Q: What does rev-vdW-DF2 give for CH3OH* → CH3O* + H* on Ir(211) precovered with 1.6 hfac nm⁻² (1.82 nm² cell, hfac: hexafluoroacetylacetonate) (remark: not checked against measurements)?
A: The reaction energy E_rxn, non-interacting separate adsorbates is -0.32 eV.

Q: What does rev-vdW-DF2 give for the dissociation of adsorbed CH3CO into adsorbed CH2CO and H on the Al/Ru-terminated RuAl(110) surface (remark: not checked against measurements)?
A: The reaction energy E_rxn, non-interacting separate adsorbates is 0.02 eV.

Q: What does RPBE//rev-vdW-DF2 give for dissociation of adsorbed Si2H6 into 2 adsorbed SiH3 on the Si-terminated Mo3Si(110) surface precovered with 8.9 Cl per nm² (in-plane cell area 1.35 nm²) (remark: not checked against measurements; an adsorbed state may be short-lived; the layer rearranges into a higher form than its reference, and a lower one may exist)?
A: The reaction energy E_rxn, non-interacting separate adsorbates is 2.92 eV.

Task: estimate the rev-vdW-DF2 result for the reaction Ni(tmeda)(C2H5)Cl* → Ni(tmeda)(C2H4)Cl* + H* on Al-terminated Ni2Al3(10-11) (tmeda: tetramethylethylenediamine) (remark: this method puts whole depositions too far uphill; a bond is so stretched that an adsorbate may be little more than its pieces; a pose with a barely broken bond is lower).
Answer: reaction energy E_rxn, non-interacting separate adsorbates 0.20 eV

Q: What does PBE0-D3(BJ) on r2SCAN+rVV10 geometries give for the reaction Zn-O + HBr → Zn-Br + H-O of one molecule with one Zn-O bond in amorphous InGaZnO4 (mean over 3 typical bonds) (remark: the same calculation in r2SCAN+rVV10 missed its lab check on reaction energies; a learned potential made the glass; the search is unsure in glasses with a metal; at some sites the attacked bond doesn't fully break; at some sites it includes a lasting rearrangement of the glass)?
A: The overall reaction energy from the free gas molecule and guest-free glass to the product (negative if downhill) is 0.89 eV.

Q: What does rev-vdW-DF2//r2SCAN+rVV10 give for the reaction In(CH3)2* → InCH3* + CH3* (decomposition of an adsorbed fragment; the group's CH3 moves to a surface Si atom that is three or more bonds from its site, and its In atom bonds to a surface Si atom that is two bonds from its site) at the two atoms of one dimer (Si-In(CH3)2 and Si-CH3) on otherwise clean Si0.5Ge0.5(001)-2×1 with its in-plane lattice constant fixed to that of Si (strain −2.0%) (A = 2.36 nm² per surface cell) (remark: not checked against measurements; a state with two lone dangling bonds may have a lower, spin-polarized form; one random arrangement of the alloy; the initial surface has a lower form)?
A: The reaction energy, E(products) − E(reactants) is -1.25 eV.

Q: What does optB88-vdW//rev-vdW-DF2 give for transfer of the acac ligand from Rh(acac)* to O*, forming Rh* and CH3C(O)2CHC(CH3)O* on rhodium (100) (acac: acetylacetonate) (remark: this method puts whole depositions too far uphill)?
A: The reaction energy E_rxn, non-interacting separate adsorbates is 0.63 eV.

Q: What does RPBE//rev-vdW-DF2 give for the dissociation of adsorbed CH3Cl into adsorbed CH3 and Cl on Cu(111) (remark: not checked against measurements)?
A: The reaction energy E_rxn, non-interacting separate adsorbates is -0.44 eV.

Task: estimate the r2SCAN+rVV10//rev-vdW-DF2 result for the surface reaction SiH3Br(a) → SiH3(a) + Br(a) on the Si termination of HfSi(210) (unit cell axes b < c < a) (remark: not checked against measurements).
Answer: reaction energy E_rxn, non-interacting separate adsorbates -0.37 eV

Task: estimate the optB88-vdW//rev-vdW-DF2 result for the dissociation step *Co(CH2CHCH2)(CO)3 → *Co(CO)3 + *CH2CHCH2 on the (0001) facet of Co (remark: this method puts whole depositions too far uphill; a ligand is bound by another atom than usual).
Answer: reaction energy E_rxn, non-interacting separate adsorbates -0.45 eV

Q: What does RPBE//rev-vdW-DF2 give for the surface reaction Al(CH3)3Cl* + NiCl* ⟶ Al(CH3)2Cl* + Ni(CH3)Cl* on the Al-terminated NiAl(100) slab (remark: this method puts whole depositions too far uphill; a bond is so stretched that an adsorbate may be little more than its pieces)?
A: The reaction energy E_rxn, non-interacting separate adsorbates is -0.75 eV.

Task: estimate the r2SCAN+rVV10//rev-vdW-DF2 result for the dissociation of adsorbed Hf(NH2)Br3 into adsorbed Hf(NH2)Br2 and Br on the Hf/N-terminated HfN(100) surface (remark: this method puts whole depositions too far uphill).
Answer: reaction energy E_rxn, non-interacting separate adsorbates 0.59 eV